Simulation summary

Q: What does r²SCAN give for glaserite K1.5Na0.5SO4?
A: The area-weighted mean surface energy from the Wulff construction is 0.39 J m-2, the percentage area of the main crystallographic form in the equilibrium habit is 37 %, the flatness of the minimum-surface-energy crystal shape is 1, the elongation of the equilibrium morphology is 1.05, the Wulff shape sphericity Ψ is 0.94 and the 5 nm particle formation energy is -1.987 eV/atom.

Q: What does r2SCAN+rVV10 give for MgCaSe2 (No. 227)?
A: The bulk modulus K is 60 GPa.

Q: What does r2SCAN+rVV10 give for Si2OCl6 (No. 14)?
A: The E_form is -1.74 eV/atom.

Q: What does HSE06, as a correction to r2SCAN+rVV10 give for the (010) surface plane of GaK3As2 (No. 72)?
A: The IP (HSE06) is 2.52 eV and the electron affinity χ of the lowest-energy surface calculated with HSE06 is 1.03 eV.

Q: What does r²SCAN give for HfCu3LiTe4 (No. 215)?
A: The volume is 26.0 Å^3/atom.

Task: estimate the the study of a defect (r2SCAN, against HSE06's band edges) result for hydrogen in an interstitial position in pseudowollastonite-type strontium metasilicate.
Answer: mid-gap defect formation energy in the most favourable chemical-potential limit 1.12 eV

Task: estimate the GGA-PBEsol result for Zr8Hf8C12F9 (No. 164).
Answer: density 8.75 g/cc, energy above the lowest-energy combination of other phases 27 meV atom⁻¹ and DOS at EF 0.13 per eV per atom

Task: estimate the r2SCAN+rVV10 result for Bi17GdAs6Te18 (No. 1).
Answer: shear modulus G 17 GPa and Young's modulus E 42 GPa

Task: estimate the r²SCAN result for Sc7O3N4 (No. 146).
Answer: E_form -2.70 eV/atom

Task: estimate the r²SCAN result for PdCuCs2Cl5 (No. 123).
Answer: E_form -1.40 eV/atom

Q: What does r²SCAN give for the (10-10) surface plane of Ga9Cu2Ir4 (No. 157)?
A: The surface energy per unit area is 1.28 J m-2.

Q: What does r²SCAN give for Al12Zn11Au7Pd17Nb (No. 156)?
A: The maximum local moment m_max is 0.71 μ_B, the μ_0M_s is 0.00 T, the abs((N_↑ − N_↓)/(N_↑ + N_↓)) at EF is 0.00 % and the energy of the lowest non-ferromagnetic order relative to the ferromagnetic state is -11 meV per magnetic atom.

Task: estimate the r²SCAN result for Zn2Ag2Sc3 (No. 107).
Answer: density 6.15 g/cc, energy above the lowest-energy combination of other phases 44 meV atom⁻¹, crystal binding energy relative to isolated atoms 3.28 eV/atom and DOS at EF 0.49 per eV per atom

Q: What does HSE give for ReTa2IrBi12O28 (No. 1)?
A: The E_form is -1.43 eV/atom.

Task: estimate the r²SCAN result for WTl2O6 (No. 14).
Answer: magnetization M 0.00 μB per atom

Task: estimate the r2SCAN+rVV10, with faces that a learned potential relaxed and DFT didn't result for LiSi3As3 (No. 176).
Answer: E_form of a 5 nm particle from MLFF-relaxed slabs not re-relaxed in DFT -0.121 eV/atom

Q: What does r²SCAN give for LiLu2I3 (I4/mmm)?
A: The density is 6.52 g/cc, the energy above the lowest-energy combination of other phases is 136 meV atom⁻¹ and the crystal binding energy relative to isolated atoms is 3.36 eV/atom.

Q: What does HSE give for B15C24N13 (No. 174)?
A: The theoretical energy band gap is 0.95 eV.

Q: What does r²SCAN give for the (21-30) surface of Sc3BO2 (P63/mmc) (remark: perhaps lowered by a distortion)?
A: The surface energy per unit area is 0.48 J m-2.

Task: estimate the r²SCAN result for the (0001) surface of Sn2O3 (R-3).
Answer: E_vac − E_VBM 5.69 eV

Q: What does r2SCANh give for Mg6Ge9N16 (No. 1)?
A: The theoretical Eg (direct) is 2.95 eV, the density is 4.63 g/cc and the energy above the lowest-energy combination of other phases is 50 meV atom⁻¹.

Q: What does RPBE give for the (100) surface of SrLaTl2 (P4/mmm)?
A: The DFT-RPBE adsorption energy E_ads of N is -1.41 eV.

Task: estimate the r²SCAN result for Mn2Co8Ir10B (R-3m).
Answer: volume 12.9 Å^3/atom

Q: What does r2SCAN+rVV10 give for PbLaS (Pmmn)?
A: The volume is 27.9 Å^3/atom.